Crystal & Symmetry & Theory & Result \\
\hline
Pd9Mg2Y & R-3m, No. 166 & DFT-r2SCAN & Y 4d orbital occupancy per atom 1.7; occupied Y 4d band center relative to the Fermi level -2.64 eV; Pd 4d orbital occupancy per atom 9.4; occupied Pd 4d band center relative to the Fermi level -2.83 eV \\
Ga2MnTi & P4/mmm, No. 123 & DFT-r2SCAN & Ti 3d orbital occupancy per atom 3.0; occupied Ti 3d band center relative to the Fermi level -1.71 eV; Mn 3d orbital occupancy per atom 5.6; occupied Mn 3d band center relative to the Fermi level -2.70 eV; Ga 4s orbital occupancy per atom 1.1; occupied Ga 4s band center relative to the Fermi level -7.01 eV \\
V2NiS4 & C2/m, No. 12 & DFT-r2SCAN & Ni 3d orbital occupancy per atom 8.5; occupied Ni 3d band center relative to the Fermi level -2.67 eV; V 3d orbital occupancy per atom 3.7; occupied V 3d band center relative to the Fermi level -2.30 eV; S 3p orbital occupancy per atom 4.7; occupied S 3p band center relative to the Fermi level -3.88 eV \\
hollandite TiO2 & I4/m & DFT-r2SCAN & Ti 3d orbital occupancy per atom 1.9; occupied Ti 3d band centre relative to the VBM -3.09 eV; O 2p orbital occupancy per atom 4.9; occupied O 2p band centre relative to the VBM -2.26 eV \\
In2TlBr3 & P21/m, No. 11 & r²SCAN+rVV10 & Tl 6s orbital occupancy per atom 1.9; occupied Tl 6s band centre relative to the VBM -4.43 eV; Tl 6p orbital occupancy per atom 0.9; In 5s orbital occupancy per atom 1.7; occupied In 5s band centre relative to the VBM -2.77 eV; In 5p orbital occupancy per atom 1.0 \\
GdK2RbF6 & C2/m, No. 12 & DFT-r2SCAN & Rb 4p orbital occupancy per atom 6.0; occupied Rb 4p band centre relative to the VBM -7.32 eV; K 3p orbital occupancy per atom 6.0; occupied K 3p band centre relative to the VBM -10.41 eV; Gd 5d orbital occupancy per atom 1.0; occupied Gd 5d band centre relative to the VBM -1.99 eV \\
orthorhombic ZnGeN2 & Pna21 & DFT-r2SCAN & N 2p orbital occupancy per atom 4.5; occupied N 2p band centre relative to the VBM -3.14 eV \\
SnPtBa2O6 & R-3m, No. 166 & DFT-r2SCAN & Ba 5p orbital occupancy per atom 5.9; occupied Ba 5p band centre relative to the VBM -11.46 eV; Pt 5d orbital occupancy per atom 7.6; occupied Pt 5d band centre relative to the VBM -3.62 eV; Sn 5s orbital occupancy per atom 0.6; occupied Sn 5s band centre relative to the VBM -7.14 eV \\
BaNaAsF6 & P312, No. 149 & DFT-r2SCAN & F 2p orbital occupancy per atom 5.7; occupied F 2p band centre relative to the VBM -3.54 eV \\
Ga2Lu & Imma, No. 74 & DFT-r2SCAN & Ga 4p orbital occupancy per atom 2.2; occupied Ga 4p band center relative to the Fermi level -3.42 eV \\
C7H9ClN4O2 & P-1, No. 2 & r²SCAN+rVV10 & N 2p orbital occupancy per atom 3.0; occupied N 2p band centre relative to the VBM -4.85 eV; Cl 3p orbital occupancy per atom 5.0; occupied Cl 3p band centre relative to the VBM -3.39 eV \\
As2Se5 & Fdd2, No. 43 & r²SCAN+rVV10 & As 4s orbital occupancy per atom 1.8; occupied As 4s band centre relative to the VBM -10.36 eV; As 4p orbital occupancy per atom 2.9; Se 4p orbital occupancy per atom 4.2; occupied Se 4p band centre relative to the VBM -2.67 eV \\
GaNi2Si & P4/mmm, No. 123 & DFT-r2SCAN & Ni 3d orbital occupancy per atom 8.9; occupied Ni 3d band center relative to the Fermi level -2.81 eV; Ga 4s orbital occupancy per atom 1.0; occupied Ga 4s band center relative to the Fermi level -8.24 eV; Ga 4p orbital occupancy per atom 2.5; occupied Ga 4p band center relative to the Fermi level -5.01 eV \\
K3Bi2InS6 & C2/m & r²SCAN+rVV10 & K 3p orbital occupancy per atom 6.0; occupied K 3p band centre relative to the VBM -13.17 eV; Bi 6s orbital occupancy per atom 2.0; occupied Bi 6s band centre relative to the VBM -9.44 eV; Bi 6p orbital occupancy per atom 2.1; In 5s orbital occupancy per atom 0.9 \\
Pu3PbTl2O12 & P-1, No. 2 & r²SCAN+U & Pb 6p orbital occupancy per atom 0.7; occupied Pb 6p band centre relative to the VBM -3.33 eV; Pu 6d orbital occupancy per atom 1.6; occupied Pu 6d band centre relative to the VBM -3.70 eV; Pu 5f orbital occupancy per atom 4.7; occupied Pu 5f band centre relative to the VBM -2.09 eV \\
CuTa5 & C2/m, No. 12 & DFT-r2SCAN & Ta 5d orbital occupancy per atom 4.1; occupied Ta 5d band center relative to the Fermi level -2.02 eV; Cu 3d orbital occupancy per atom 9.6; occupied Cu 3d band center relative to the Fermi level -3.45 eV \\